Simulation summary

When a surface O atom (bonded to 2 Al, and to Ti of the adsorbate; accepting an H bond from O; level with the adsorbate-free surface's top heavy atom) beside the adsorbed product of the step O-H* + TiCl4 → O-TiCl3* + HCl on hydroxylated α-Al2O3(0001), with 15.3 bridging OH per nm² (coverage 0.73 per nm²) is calculated with r2SCAN ΔSCF on r2SCAN+rVV10 geometries (remark: its lab check passed, but had no case like this; the product may have lower forms), the O 1s binding energy (referenced to the vacuum level of the adsorbate-free surface, calibrated to one measured line) is 534.24 eV, the binding energy offset of the oxygen 1s photoemission peak from the substrate's own peak is 0.00 eV, the O 1s core-level shift excluding final-state screening, relative to the same line of the substrate is 0.63 eV and the final-state (screening) contribution to the O 1s binding energy shift from the substrate line is -0.63 eV.
When an interstitial H atom in V$_{2}$N in #162 (another low-lying interstitial site, hydrogen adjacent to 6 vanadium and 2 nitrogen atoms, 1.96 Å from the nearest vanadium position in the perfect crystal) is calculated with r2SCAN (remark: not checked against measurements), the E − E$_{ref}$ (no ZPE, ref. = most stable site in r2SCAN, with H adjacent to 6 V + 2 N) is 0.05 eV.